CaV3(P2O7)2 (P21/c) by HSE06 => computed least direct gap 4.04 eV
SnV3O8 (Cm) by r²SCAN+U => mean electron effective mass 4.70 electron masses
SrCo2GaN (Cmcm) by r2SCAN => resistivity times mean free path along worst axis 27.4 ×10⁻¹⁶ Ω m²
Ca2Rh5AlB2 (P4/mbm) by r2SCAN => elastic constant (C11) 259 GPa, elastic constant (C12) 136 GPa, elastic constant (C13) 91.1 GPa, elastic constant (C33) 333 GPa, elastic constant (C44) 78.9 GPa, elastic constant (C66) 86.8 GPa
YAgGa (Imm2) by r2SCAN => shear modulus 47.6 GPa, Young's modulus 120 GPa, Poisson ratio 0.26, density 7.06 g/cm³, hydrostatic bulk modulus 83.2 GPa, universal anisotropy index 0.13
La6RuAg5 (Cmmm) by r2SCAN => absorption of a small sphere in water (400 to 700 nm) 20 μm²/μm³, absorption of a small sphere in water (700 to 1350 nm) 7.7 μm²/μm³
Zr3Ru4Zn (P4/mmm) by r2SCAN => permittivity at 633 nm (ε1) 7.6, permittivity at 633 nm (ε2) 23
In3Sn (I4/mmm) by r2SCAN => permittivity at 633 nm (ε1) -42, permittivity at 633 nm (ε2) 21